Calculated properties

compound  symmetry  functional  magnetization M [Bohr magnetons per atom]
Cu4In3Ga5  P4/mbm  DFT-PBEsol  0.00
Lu12BeZr10O38(SO4)  Cm  DFT (r2SCAN)  0.00